DFT results

aqueous HO2⁻ etch step that breaks the Al-N bond of the AlN model cluster Al(OH)2(H2O)-NHAl(OH)2(H2O) but not the etchant's O-O bond, 3 added explicit waters, c(etchant) = 1 mol/L, via initial addition of the new group to the metal
functional: ωB97M-V/C-PCM//B3LYP-D4
remark: this method missed its lab check; the metal has fewer neighbors than in many solids, so may react far more easily than its film; the metal may hold too few waters; ωB97M-V's barriers on metals are below measured ones; forms with a further bridge, which can be much lower, were left out
effective activation Gibbs energy at 25 °C (maximum rise above the lowest preceding minimum, reactants included): 59.9 kJ/mol
log10(k_Eyring/s⁻¹) per bond at 25 °C with 1 mol/L etchant: 2.3

V_O in a-In-Ga-Zn-O (In:Ga:Zn = 1:2:1), averaged over all O with 1 In and 3 Ga nearest neighbours
functional: r²SCAN
remark: a learned potential made the glass; not checked against measurements
energy relative to the average O site, charge +2: -0.44 eV